{"formula": "gaseous Me2S2", "case": "name: dimethyl disulfide", "xc": "binary-encounter-Bethe (BEB) theory on G0W0 levels//ωB97X-D3(BJ)", "remark": "not checked against measurements", "total electron ionization cross section at 70 eV [Å²]": 14.4, "total electron ionization cross section at 100 eV [Å²]": 13.6, "total electron ionization cross section at 200 eV [Å²]": 10.3, "total electron ionization cross section at 500 eV [Å²]": 5.83, "total electron ionization cross section at 1000 eV [Å²]": 3.48}
{"formula": "2H-MoS₂", "case": "P substituting for S adjacent to F substituting for S, 2H polytype, at the measured lattice, charge 0, atom: F with 3 Mo at 2.20 to 2.23 Å and 1 S at 2.80 Å, part of the defect", "xc": "HSE06 ΔSCF on r2SCAN geometries", "remark": "such values missed their lab check, which had only other elements", "F 1s binding energy minus that of fluorine substituting for sulfur in charge state -1 [eV]": 2.15}
{"formula": "amorphous HfO₂ with a surface OH density of 6.7 nm⁻²", "case": "Ta atom (bonded to 5 F, and to 2 O of the surface) of intact adsorbed TaF5, coverage 0.84 per nm²", "xc": "PBEsol ΔSCF on r2SCAN+rVV10 geometries", "remark": "not checked against measurements; one small patch, and a learned potential made the glass; less sure, as electrons probably drifted into a level that the hole pulls down; less sure for a transition metal in a compound", "Ta 4f7/2 chemical shift referenced to the tantalum atom bonded to 5 F in the free TaF₅ molecule [eV]": -3.31}
{"formula": "a 4-atom Ag cluster on β-Si3N4(10-10) with 4.5 NH2 and 4.5 NH per nm²", "case": "unreacted with the surface", "xc": "DFT (PBEsol)", "remark": "the same calculation in r2SCAN+rVV10 missed its lab check", "energy of the heaped or upright form relative to the flat-lying form [eV]": 0.30}
{"formula": "wurtzite AlN", "sg": "P6₃mc", "case": "Hf substituting for Al adjacent to Hf substituting for Al, charge 0, spin 1, about Cs symmetry, nucleus: Al with 4 N at 1.80 to 1.90 Å, 3.28 Å from the atom with the most spin", "xc": "hybrid DFT (HSE06)", "remark": "the ground state is unsure", "e²qQ/h of ²⁷Al [MHz]": 3.48, "electric field gradient asymmetry parameter": 0.40, "net spin within the atom's Voronoi cell [electrons]": 0.020, "N_s↑ − N_s↓ in the atom's PAW sphere [electrons]": 0.008, "local p-channel spin population (PAW-sphere projection) [electrons]": 0.010, "d-projected spin magnetization within the atom's PAW sphere [electrons]": 0.003}
{"formula": "H interstitial close to the Si(001)/HfSiO₄ interface", "case": "0.2 Å into the amorphous HfSiO4 from interface 1, the upper (001) face of Si against HfSiO4, bonded to 1 Si at charge +1, bonded to 1 Si at charge -1, Fermi level at the VBM of Si, against H2 molecules", "xc": "hybrid DFT (HSE06)", "remark": "one site in one model; its rebonding leaves an atom further out short of a bond; not checked against measurements", "defect formation energy in charge state 0 [eV]": 1.14}
{"formula": "a-Al₂O₃ on a-In₃GaZn₂O₈", "case": "Ga atom (bonded to 4 O at 1.85 to 1.92 Å; 2.8 Å from the defect's centre; 1.2 Å into the amorphous In3GaZn2O8 from the interface) at an O vacancy with added H (charge +1; 0.8 Å into the amorphous In3GaZn2O8 from the interface) in a stack", "xc": "PBEsol ΔSCF on HSE06 geometries", "remark": "atoms' shifts narrowly missed their lab check; one small model of the interface", "change in the same atom's Ga 2p binding energy on introducing the defect [eV]": 0.38, "initial-state contribution to the Ga 2p core-level shift relative to the same atom without the defect [eV]": 0.50, "Ga 2p chemical shift due to final-state effects, relative to the same atom in the defect-free system [eV]": -0.12}
{"formula": "a-InGaO (In:Ga = 1:2)", "case": "O atom (bonded to 1 In and 2 Ga at 1.85 to 2.06 Å), defect-free, quenched sample 5", "xc": "HSE06 on r2SCAN geometries", "remark": "such values missed their lab check; a learned potential made the glass", "C_Q (e²qQ/h) of ¹⁷O [MHz]": 6.96}
{"formula": "clean 2×1-reconstructed Ge(001) surface", "case": "band of the Si-H stretch of SiH2 bonded to C and Ge (2 modes per cell) at the reacting site after the step SiH3CH3(g) → SiH2CH3* + H* (at the two atoms of one dimer (bare Ge and bare Ge)), 2.6 nm² cell", "xc": "rev-vdW-DF2", "remark": "not checked against measurements; the product may have lower forms", "infrared intensity I_⊥ (per cell, field perpendicular to the surface plane) [km/mol]": 27}
{"formula": "H monomer on bare RuO₂(110)", "xc": "RPBE", "remark": "the same calculation in r2SCAN+rVV10 missed its lab check on barriers; the slab's magnetism may be an artefact", "adatom migration barrier for hopping in the second most favourable direction [eV]": 2.256}
{"formula": "bare (0001)-oriented slab of hexagonal La₂O₃", "case": "surface O atom (bonded to O and 3 La; 2.3 Å below the adsorbate-free surface's top heavy atom; one of 2 alike) beside reacted H2O2 (split into 2 × OH (on La)), coverage 0.83 per nm²", "xc": "HSE06 ΔSCF on r2SCAN+rVV10 geometries", "remark": "its lab check passed, but had no case like this; other products may be lower; a little less sure, as it converged slowly", "O 1s BE (vs. E_vac of the adsorbate-free surface, one-point calibration to experiment) [eV]": 536.16}
{"formula": "α-cristobalite SiO₂(101) surface with 4.9 single silanol groups per nm²", "case": "O atom (in C3H9O4Si; bonded to O and Si) of the adsorbed product of the step O-SiHMe(OEt)* + O3 → O-SiH(OEt)(OOOMe)* (earlier: SiHMe(OEt)2 binds at O-H and loses OEt as EtOH), coverage 0.61 per nm²", "xc": "r2SCAN ΔSCF on r2SCAN+rVV10 geometries", "remark": "not checked against measurements; the product may have lower forms; less sure, as electrons probably drifted into a level that the hole pulls down", "O 1s core-level shift with respect to O bound to another O in gaseous O₃ [eV]": -3.41, "final-state contribution ΔE_final to the O 1s BE shift from O bonded to a neighboring O in gaseous O₃ [eV]": -1.80}
{"formula": "the transition state for diffusion of O into the Mo/Si-terminated tetragonal MoSi2(110) surface", "case": "the most weakly bound atom of an adsorbed layer of 5.6 O atoms/nm² (3 per cell), with the others left on the surface, between its most stable site up to 2.15 Å deep and that 2.15 to 4.3 Å deep", "xc": "rev-vdW-DF2", "maximum host displacement Δr_max due to all O atoms in the cell [angstrom]": 0.58, "host deformation energy E_def (per cell, all O atoms combined) [eV]": 2.51}
{"formula": "pristine W(110)", "case": "band of the Mo-Cl stretch of Cl bonded to Mo and W (mixed with the Mo-Cl stretch of Cl bonded to Mo and two W; one mode per cell) at the reacting site before the step MoCl3* → MoCl2* + Cl* (earlier: MoCl5 dissociates at its bond to Cl, then the fragment gives Cl to the face), 1.1 nm² cell", "xc": "r2SCAN+rVV10", "remark": "one Cl had left the Mo atom beforehand, which the equation doesn't show", "average length of the bonds undergoing the stretching vibration [angstrom]": 2.413, "bond-projected interatomic force constant in Cartesian coordinates [eV/Å²]": 6.2, "fraction of the band's vibrational character from the assigned motion [%]": 49}
{"formula": "corundum (Al₂O₃)", "case": "Mg substituting for Al adjacent to Hf substituting for Al, charge -1, spin 1/2, about C3 symmetry, nucleus: Mg with 6 O at 1.96 to 2.13 Å, part of the defect, 2.78 Å from the atom with the most spin", "xc": "PBEsol on HSE06 geometries", "remark": "the isotropic part lacks core polarization", "²⁵Mg Fermi contact term a_iso [MHz]": -1.94, "b(²⁵Mg) = (A∥ − a)/2 [MHz]": -0.35}
{"formula": "baddeleyite (ZrO₂)", "case": "missing O atom adjacent to La substituting for Zr, charge +1, on the O site with 3 Zr at 2.05 to 2.16 Å", "xc": "DFT (r2SCAN)", "remark": "such values missed their lab check, which had only other elements", "initial-state chemical shift of the zirconium 3d binding energy for one atom 2.8 Å from the centre of the defect, referenced to the perfect lattice [eV]": 0.06, "initial-state chemical shift of the zirconium 3d binding energy for one atom 3.1 Å from the centre of the defect, referenced to the perfect lattice [eV]": 0.34, "initial-state chemical shift of the zirconium 3d binding energy for one atom 4.0 Å from the centre of the defect, referenced to the perfect lattice [eV]": -0.02, "initial-state chemical shift of the zirconium 3d binding energy for one atom 5.1 Å from the centre of the defect, referenced to the perfect lattice [eV]": 0.39}
{"formula": "B migration along the hcp Ru (101̄2)[12̄10] symmetric tilt GB", "xc": "DFT (PBEsol)", "remark": "the same calculation in r2SCAN missed its lab check", "E_a along [12̄10], with any defect formation energy included [eV]": 0.89, "E_a along [101̄1̄], with any defect formation energy included [eV]": 2.64, "activation energy in the easiest direction minus the bulk value [eV]": -0.92, "E_a,gb(min) − E_a,bulk + ΔE_seg [eV]": -1.93}
{"formula": "amorphous phase of In-Ga-Zn-O with 1:3:6 cation stoichiometry", "case": "O atom (bonded to 2 Ga and 1 Zn; 3.65 Å from the defect) at interstitial H (charge -1; as a hydroxyl; nearest metals Ga at 2.5 Å, Zn at 2.7 Å, Ga at 2.8 Å, Zn at 2.9 Å and In at 2.9 Å)", "xc": "LAK on r2SCAN geometries", "remark": "such values missed their lab check; a learned potential made the glass; metals trap two of the electrons, and in HSE06 such forms are almost never as stable as charge +1; includes a lasting rearrangement of the glass", "C_Q (e²qQ/h) of ¹⁷O [MHz]": 4.38}
{"formula": "atomic Cl adsorbed on Si-terminated CoSi2(111) precovered with 4.0 (Cp) per nm²", "case": "1.49 nm² cell", "xc": "optB88-vdW//rev-vdW-DF2", "remark": "the same calculation in rev-vdW-DF2 missed its lab check on clean surfaces; the surface itself rearranges; the layer rearranges into a lower form than its reference", "adsorption energy ΔE_ads (exothermic negative) [eV]": -3.36}
{"formula": "amorphous phase of In-Ga-Zn-O with 1:3:2 cation stoichiometry", "case": "O atom (bonded to 1 In, 1 Ga and 2 Zn; 3.79 Å from the defect) at interstitial H (charge -1; as a hydroxyl; nearest metals Ga at 2.5 Å, Zn at 2.5 Å, Zn at 2.6 Å, Ga at 2.7 Å and In at 2.9 Å)", "xc": "DFT (r2SCAN)", "remark": "such values missed their lab check; a learned potential made the glass; metals trap two of the electrons, and in HSE06 such forms are almost never as stable as charge +1; includes a lasting rearrangement of the glass", "C_Q (e²qQ/h) of ¹⁷O [MHz]": -4.24, "quadrupolar asymmetry parameter η_Q": 0.12}
{"formula": "AlAs (F-43m) with Cd replacing 3.12% of the Al atoms (6.8×10²⁰ cm⁻³)", "case": "periodic array of neutral dopants, at the undoped r2SCAN lattice, no spin-orbit coupling", "xc": "LAK on r2SCAN geometries", "remark": "not checked against measurements", "impurity scattering potential for holes (rms matrix element times cell volume) at q = 0.55 Å⁻¹ and 0.17 eV from the valence band edge [eV Å³]": 110}
{"formula": "TiSi₂", "sg": "Cmcm", "case": "Cd substituting for Si, the lowest of the inequivalent sites, rich limits set by the pure elements or spontaneous vacancies, ignoring other compounds", "xc": "PBEsol on r2SCAN geometries", "remark": "not checked against measurements", "defect formation energy of dissolved Cd, Ti-rich chemical potentials, bulk Cd reference [eV]": 0.36, "defect formation energy of dissolved Cd, Si-rich chemical potentials, bulk Cd reference [eV]": 1.37}
{"formula": "amorphous InGaZnO₄ surface with 6.9 OH groups per nm²", "case": "band of the symmetric Si-O stretch of O bonded to Ga and Si (mixed with the Ga-O stretch of O bonded to Ga and Si; one mode per cell) at the reacting site after the step O-H* + O-SiH2(NHtBu)* → (O)2SiH2* + tBuNH2 (earlier: SiH2(NHtBu)2 binds at O-H and loses NHtBu as tBuNH2), 1.2 nm² cell", "xc": "DFT (PBEsol)", "remark": "not checked against measurements; one small patch, and a learned potential made the glass; the product may have lower forms", "infrared intensity I_⊥ (per cell, field perpendicular to the surface plane) [km/mol]": 6.7}
{"formula": "wurtzite AlN alloyed with B and Y at 4.17% and 4.17% of the cation sites, respectively", "case": "stress-free, one quasi-random Al44B2Y2N48 cell, uniform polarization reversal through the layered hexagonal structure", "xc": "DFT-LDA", "remark": "the same calculation in r2SCAN+rVV10 missed its lab check; real films switch at far lower fields", "forward intrinsic coercive field (maximum-slope estimate from the switching path) [MV/cm]": 29.3, "backward-switching intrinsic E_c, from the steepest gradient of the energy–polarization path [MV/cm]": 29.7}
{"formula": "cubic Y2O3", "sg": "Ia-3", "case": "Al on Y's site next to N on O's site, charge +4, C1 symmetry, local vibrational mode: the highest of 6", "xc": "PBEsol at r2SCAN's lattice", "remark": "its lab check passed, but had no case like this", "harmonic frequency ω [cm-1]": 1169}
{"formula": "Ga-adatom-stabilized clean GaN(0001̄)-(2×2) surface", "case": "reaction NH2N(CH3)2(g) → NH2* + N(CH3)2* (dissociative adsorption; NH2 goes to the N rest atom and N(CH3)2 to the Ga adatom) at an adatom and the nearest rest atom (bare Ga and bare N), 1.05 nm² cell", "xc": "transition-state theory on HSE06-D3(BJ)//r2SCAN+rVV10", "remark": "r2SCAN+rVV10 missed its lab check on barriers", "base-10 logarithm of the per-site rate (s⁻¹, per free site) of barrier crossing from the gas at 1 Torr and 700 °C": 2.1, "base-10 logarithm of the per-site rate (s⁻¹, per free site) of barrier crossing from the gas at 1 Torr and 900 °C": 2.0, "base-10 logarithm of the per-site rate (s⁻¹, per free site) of barrier crossing from the gas at 1 Torr and 1100 °C": 1.9, "log10 of the surface reaction rate constant in s⁻¹, starting from the adsorbed state, at 700 °C": 3.7, "log10 of the surface reaction rate constant in s⁻¹, starting from the adsorbed state, at 900 °C": 5.2, "log10 of the surface reaction rate constant in s⁻¹, starting from the adsorbed state, at 1100 °C": 6.3}
{"formula": "gaseous Pd(MeCp)(allyl)⁻", "case": "doublet, rearranged, anion of: (allyl)(methylcyclopentadienyl)palladium", "xc": "ωB97X-D3(BJ)", "energy of zero-point vibrations [eV]": 4.832}
{"formula": "the reaction Ir(C2H4)2(Cp)* → Ir(cyclo[CCHCHCHCH])(C2H4)2* + H* on Ir(111) precovered with 1.9 (Cp) per nm²", "case": "1.61 nm² cell", "xc": "rev-vdW-DF2", "remark": "this method missed its lab check on clean surfaces' barriers; the layer has a lower arrangement that the search missed; the barrier may be too high, as the path starts above the reactants' lowest state; any barrier to entering the layer is left out", "transition-state level on the energy profile, with the gas-phase reactant as zero [eV]": -0.58}
{"formula": "surface obtained by adding 4.8 Br atoms per nm² to bare Al(111)", "case": "recoil ejection of AlBr2 from the surface, kick along the outward normal to the group AlBr2 as a whole, which has 1 Al-Al and 1 Al-Br bonds to the surface and whose Al lies 0.98 Å below the highest atom, 0.83 nm² cell at 0 K", "xc": "r2SCAN molecular dynamics", "remark": "not checked against measurements", "estimated final outward KE of escaped AlBr₃ following a recoil of 4.764 eV [eV]": 0.04}
{"formula": "a-InGaO (In:Ga = 1:5)", "case": "O atom (bonded to 1 In and 2 Ga; 1.76 Å from the defect) at interstitial H (charge +1; as a hydroxyl; nearest metals Ga at 2.3 Å, Ga at 2.5 Å, Ga at 2.7 Å, In at 2.9 Å and In at 3.1 Å)", "xc": "HSE06 on r2SCAN geometries", "remark": "such values missed their lab check; a learned potential made the glass", "C_Q (e²qQ/h) of ¹⁷O [MHz]": 4.30}
{"formula": "protonolysis reaction Ta(CH₃)₃Cl₂(g) + PH₃(g) → Ta(CH₃)₂(PH₂)Cl₂(g) + CH₄(g)", "xc": "CCSD(T)//ωB97X-D3(BJ)", "remark": "the same calculation in ωB97M-V missed its lab check on transition metals' reaction enthalpies", "reaction enthalpy ΔH_r (298 K) [kJ/mol]": -44.4}
{"formula": "gaseous Hf(NMe2)3(SMe)", "case": "name: tris(dimethylamido)(methanethiolato)hafnium", "xc": "ωB97X-D3(BJ)", "center-to-ligand d_min(Hf–N) [angstrom]": 2.020, "longest Hf–N distance from the central atom to a ligand [angstrom]": 2.031, "Hf–S distance [angstrom]": 2.477, "minimum bond angle θ(N–Hf–N) [degrees]": 108, "largest N–Hf–N bond angle [degrees]": 111, "θ_min(N–Hf–S) [degrees]": 108}